Computed values

rMS-RPBEl run on GdO2 in C2/m, (010) surface, 7.8 Å film (remark: doubtful: it includes the strain energy of another functional's geometry) finished: surface energy γ = 0.98 J/m^2
HSE03 run on Cu2HgSiS4 in Pmn21, Re substituting for Hg, 1 in 4 finished: calculated widest band gap in the vicinity of the Fermi level = 0.568 eV, calculated highest occupied to lowest unoccupied eigenvalue gap = 0.568 eV, cell spin magnetic moment = 1 Bohr magnetons, largest on-site spin moment = 0.441 Bohr magnetons
GW (G₀W₀@r2SCAN) run on Sn5Ge3O8 in Pmm2, No. 25, 2D sheet, 1 layer finished: calculated minimum vertical band gap = 2.515 eV
GFN1-xTB (tight binding) run on Ge2Si5C in P3m1, Ga substituting for Si (site 3 of 5), 1 in 20 finished: average DOS within approximately ±0.4 eV of the Fermi level = 0.197 states/eV per atom
DFT (PBEsol) run on Ag2InBSe4 in I-4, No. 82 finished: calculated widest band gap in the vicinity of the Fermi level = 0.454 eV, calculated highest occupied to lowest unoccupied eigenvalue gap = 0.454 eV
r2SCAN meta-GGA run on RuIr3Co(0 0 1) slab in C2/m, No. 12, 10.1 Å film (remark: doubtful) finished: surface energy γ = 3.03 J/m^2
HSE06 hybrid DFT run on Co2PtTe6(11-20) slab in P-31m, No. 162, 10.0 Å film finished: electron work function = 5.15 eV
r2SCAN meta-GGA run on Hf8CN7 in P2/m, No. 10, neutral nitrogen vacancy defect (site 4 of 5), 32-atom cell finished: average DOS within approximately ±0.4 eV of the Fermi level = 0.242 states/eV per atom